{"formula": "GaN", "sg": "P63mc", "case": "Li on Ga's site at the perfect basal screw dislocation, Burgers vector 1/3⟨11-20⟩, line along ⟨11-20⟩, core structure: shuffle set, in the middle of a six-membered ring, one defect per 12.7 Å of line", "xc": "dielectric-dependent r2SCAN hybrid on r2SCAN geometries", "remark": "the same calculation in r2SCAN missed its lab check in Si", "binding energy to the dislocation (positive if they attract, charge -2) [eV]": 1.04}
{"formula": "cubic gallium(III) arsenide", "sg": "F-43m", "case": "F_i at the As core of the full 60° dislocation, Burgers vector 1/2⟨110⟩, line along ⟨110⟩, glide plane (111), core structure: glide set, with a 5/7 ring and a single period, one defect per 16.0 Å of line", "xc": "HSE06 on r2SCAN geometries", "remark": "the same calculation in r2SCAN missed its lab check in Si; includes the potential of a charged line, which depends on the cell", "binding energy to the dislocation (positive if they attract, Fermi level 0.17 eV above the valence band) [eV]": 1.74, "binding energy to the dislocation (positive if they attract, Fermi level 1.08 eV above the valence band) [eV]": 0.49}
{"formula": "cubic niobium metal", "sg": "Im-3m", "case": "tantalum replacing niobium at the 71-degree mixed (1/2)⟨111⟩ dislocation, Burgers vector 1/2⟨111⟩, line along ⟨111⟩, glide plane (110), one defect per 8.5 Å of line", "xc": "DFT-PBEsol", "remark": "the same calculation in r2SCAN missed its lab check in other metals; only the best place tried, as it's hardly bound or is repelled", "binding energy to the dislocation (positive if they attract) [eV]": -0.01}
{"formula": "AlN", "sg": "P63mc", "case": "interstitial Li at the threading edge (a-type) dislocation, Burgers vector 1/3⟨11-20⟩, line along [0001], glide plane (1-100), core structure: 4 ring, one defect per 10.0 Å of line", "xc": "HSE06 on r2SCAN geometries", "remark": "the same calculation in r2SCAN missed its lab check in Si; the clean core has a lower form, which was corrected for; the core shifts or is rebuilt, so it depends on the defects' spacing", "binding energy to the dislocation (positive if they attract, Fermi level 0.5 eV above the valence band) [eV]": 1.53, "binding energy to the dislocation (positive if they attract, Fermi level 3.72 eV above the valence band) [eV]": 2.65}
{"formula": "cubic elemental silicon", "sg": "Fd-3m", "case": "interstitial Mn at the perfect 60° dislocation, Burgers vector 1/2⟨110⟩, line along ⟨110⟩, glide plane (111), core structure: glide set, with a 5/7 ring and its core atoms paired along the line, one defect per 15.4 Å of line", "xc": "DFT-r2SCAN", "remark": "this method missed its lab check; the clean dislocation would itself be charged", "binding energy to the dislocation (positive if they attract, charge +1) [eV]": 0.59}
{"formula": "cubic aluminium antimonide", "sg": "F-43m", "case": "zinc on the aluminum sublattice at the Al-core 30° Shockley partial dislocation, Burgers vector 1/6⟨112⟩, line along ⟨110⟩, glide plane (111), core structure: glide set, with its core atoms paired along the line, one defect per 17.5 Å of line", "xc": "HSE06 on r2SCAN geometries", "remark": "the same calculation in r2SCAN missed its lab check in Si; only the best place tried, as it's hardly bound or is repelled; includes the potential of a charged line, which depends on the cell", "binding energy to the dislocation (positive if they attract, charge -1) [eV]": -0.02}
{"formula": "SiC", "sg": "P63mc", "case": "interstitial Si at the C core of the basal 90° Shockley partial, 4H polytype, Burgers vector 1/3⟨1-100⟩, line along ⟨11-20⟩, glide plane (0001), core structure: glide set, with the single-period reconstruction, one defect per 12.3 Å of line", "xc": "HSE06 on r2SCAN geometries", "remark": "the same calculation in r2SCAN missed its lab check in Si; may include the metastable core's own relaxation", "binding energy to the dislocation (positive if they attract, Fermi level 0.51 eV above the valence band) [eV]": 4.46, "binding energy to the dislocation (positive if they attract, Fermi level 2.61 eV above the valence band) [eV]": 7.21}
{"formula": "cubic indium(III) phosphide", "sg": "F-43m", "case": "titanium on the indium sublattice at the In-core 90° Shockley partial dislocation, Burgers vector 1/6⟨112⟩, line along ⟨110⟩, glide plane (111), core structure: glide set, with the double-period reconstruction, one defect per 16.7 Å of line", "xc": "DFT-r2SCAN", "remark": "this method missed its lab check in Si; includes the potential of a charged line, which depends on the cell", "binding energy to the dislocation (positive if they attract, Fermi level 0.54 eV above the valence band) [eV]": 0.61, "binding energy to the dislocation (positive if they attract, Fermi level 1.03 eV above the valence band) [eV]": 0.24}